Computed values

dielectric-dependent PBE0 gives Be0.7Hf0.3O1.3 in contact with gallium nitride (remark: a learned potential made the glass) a calculated gate dielectric bandgap of 7.111 eV.
dielectric-dependent PBE0 gives Y0.7Hf0.3O1.65 in contact with 4H-SiC (remark: a learned potential made the glass) a calculated gate dielectric bandgap of 5.894 eV.
dielectric-dependent PBE0 predicts that Zr0.9Er0.1O1.95 in contact with 4H-SiC (remark: a learned potential made the glass; 4f levels left out) has a calculated gate dielectric bandgap of 5.545 eV.
dielectric-dependent PBE0 predicts that Ga0.7Ba0.3O1.35 in contact with 4H-SiC (remark: a learned potential made the glass) has a calculated gate dielectric bandgap of 5.065 eV.
dielectric-dependent PBE0 predicts that aluminum orthoborate in contact with indium arsenide (remark: a learned potential made the glass; this method failed its lab check) has a calculated gate dielectric bandgap of 8.480 eV.
dielectric-dependent PBE0 gives Zr0.6Ti0.4O2 in contact with molybdenum disulfide monolayer (remark: a learned potential made the glass; this method failed its lab check) a calculated gate dielectric bandgap of 4.991 eV.
dielectric-dependent PBE0 gives amorphous AlNbO4 on GaN (remark: a learned potential made the glass) a calculated gate dielectric bandgap of 5.867 eV.
dielectric-dependent PBE0 gives Y0.7Si0.3O1.65 in contact with molybdenum disulfide monolayer (remark: a learned potential made the glass; this method failed its lab check) a calculated gate dielectric bandgap of 6.551 eV.